the gas-phase oxidative addition of HCl to IrCl₃ to form IrHCl₄ was studied in PBE0-D3(BJ)//ωB97X-D3(BJ) (remark: the same calculation in ωB97M-V missed its lab check on transition metals' reaction enthalpies; strong spin-orbit coupling is left out), where its ΔH_rxn at 298 K equals -40.4 kJ/mol.
the gas-phase reaction Si(NMe2)3(OEt) → Si(NMe2)3(OH) + C2H4 was studied in PBE0-D3(BJ) (remark: not checked against measurements), where its enthalpy of reaction at 298 K equals 71.5 kJ/mol and its reaction entropy at 298 K and 1 bar equals 171 J/(mol K).
the gas-phase reaction Rh(EtCp)(chd) → Rh(cyclo[CH2CHCHCHCHCH])(EtCp) + H (chd: 1,3-cyclohexadiene) was studied in ωB97M-V//PBE0-D3(BJ) (remark: not checked against measurements), where its enthalpy of reaction at 298 K equals 339.5 kJ/mol.
the gas-phase reaction Al(CH3CH(CH3)O)(N(CH3)2)2 → Al(CH3CH(CH2)O)(N(CH3)2) + HN(CH3)2 was studied in PBE0-D3(BJ) (remark: not checked against measurements), where its enthalpy of reaction at 298 K equals 168.8 kJ/mol and its reaction entropy at 298 K and 1 bar equals 161 J/(mol K).